Computed values

According to r2SCAN molecular dynamics, one impact of a neutral 15 eV Ar atom on p(2×2)-reconstructed Si(100) (initially bare, buckled dimers) after an uptake of 13.5 F atoms nm⁻² (incident along the normal, aimed at a point 0.1 Å from the highest Si atom, on a line that passes 1.30 Å from F 0.8 Å above the top and 1.50 Å from F 0.6 Å above the top, slab at 0 K, at the moment of the greatest force on the projectile) (remark: one trajectory, not a mean) has a force on the projectile of 21.9 eV/Å, a distance from the projectile to the nearest Si atom of 1.72 Å and a depth of the projectile (below the host's highest atom, negative above it) of -1.63 Å.